First-principles data

1. ThZrGe$_{2}$O$_{8}$ (space group I$\bar{4}$m2, No. 119): DFT (r2SCAN) energy of formation -2.9 eV/atom
2. La4RuRh2 (space group C2/m): DFT (r2SCAN) field gradient Vzz (Ru) -6.67 ×10²¹ V/m², field gradient's asymmetry (Ru) 0.90, quadrupole coupling size (Ru) 74.2 MHz, highest NQR line (Ru) 20.0 MHz, field gradient Vzz (Rh) -12.7 ×10²¹ V/m², field gradient's asymmetry (Rh) 0.70
3. hafnium tantalum boride HfTa$_{4}$B$_{6}$ (space group Cmmm, No. 65): DFT (r2SCAN) elastic constant (C44) 258 GPa, elastic constant (C55) 280 GPa, elastic constant (C66) 224 GPa
4. Cu$_{3}$SeI (space group P1, No. 1): r2SCAN+rVV10 nearest neighbours (Cu–Se) 2.37 Å, nearest neighbours (Cu–Cu) 2.43 Å, nearest neighbours (Cu–I) 2.56 Å
5. palladium telluride Pd$_{2}$Te$_{3}$ (space group R$\bar{3}$m, No. 166): r2SCAN+rVV10 width of hyperbolic range 0.00 eV, mean interband ε2 from 800 to 2500 nm 55
6. C$_{8}$H$_{11}$ClCoN$_{3}$O$_{5}$P (space group C2/m, No. 12): r2SCAN+rVV10 electrons per atom (filled shells, Cl 3p) 5.6, band centre from the valence band top (filled shells, Cl 3p) -2.84 eV
7. AgVO3 (space group P21/m): DFT (r2SCAN) bulk modulus 64 GPa
8. iron aluminum oxide FeAl$_{4}$O$_{7}$ (space group Cmcm, No. 63): r2SCAN+U electron density of states mass 0.45 m_e, effective density of conduction states at 300 K 7.6e+18 per cm³, distance to the next conduction band of its spin 0.68 eV, hole density of states mass 29 m_e, effective density of valence states at 300 K 4e+21 per cm³, distance to the next valence band of its spin 0.01 eV
9. NH$_{4}$NO$_{3}$ phase II: r2SCAN+rVV10 energy above hull 209 meV/atom, cohesive energy 3.62 eV/atom, density 1.82 g/cm³; vs experiment: density 1.666 g/cm³ (δ, rhombohedral or tetragonal, phase stable 84.2-125.2 C, measurement temperature uncertain); NH4NO3 (solid, Pmmn): cohesive energy 2929.1 kJ/mol (298 K)
10. MnSnSe3 (space group P21/m): r2SCAN+rVV10 sizes of spin moments (with spin-orbit coupling, Mn) 4.07 μB
11. RhPtCuIn (space group F-43m): DFT (r2SCAN) mean Bader basin volume (Rh) 16.5 Å³, mean Bader basin volume (Pt) 19.0 Å³, mean Bader basin volume (Cu) 11.1 Å³, mean Bader basin volume (In) 13.4 Å³
12. Ba7Au2In2 (space group Cmmm): DFT (r2SCAN) magnetisation 0.010 T, spin polarisation at Fermi level -5 %
13. yttrium palladium aluminum silicide Y$_{3}$PdAl$_{3}$Si$_{2}$ (space group P$\bar{6}$2m, No. 189): DFT (r2SCAN) mean Bader basin volume (Y) 15.6 Å³, mean Bader basin volume (Pd) 30.1 Å³, mean Bader basin volume (Al) 12.7 Å³, mean Bader basin volume (Si) 29.8 Å³
14. hafnium copper germanide HfCuGe (space group I4/mmm, No. 139): DFT (r2SCAN) mean Bader charge (Hf) 1.49 e, mean Bader charge (Cu) -0.22 e, mean Bader charge (Ge) -1.27 e
15. C$_{30}$H$_{22}$N$_{2}$O$_{2}$S$_{4}$ (space group P$\bar{1}$, No. 2): r2SCAN+rVV10 shifted to the HSE06 gap refractive index at 589 nm (at 30° from b) 1.54, refractive index at 589 nm (at 20° from a) 2.66, refractive index at 589 nm (at 31° from c) 3.59
16. C$_{8}$H$_{12}$N$_{2}$O$_{6}$ (space group P2$_{1}$/c, No. 14): r2SCAN+rVV10 energy above hull 201 meV/atom, cohesive energy 4.67 eV/atom, density 1.53 g/cm³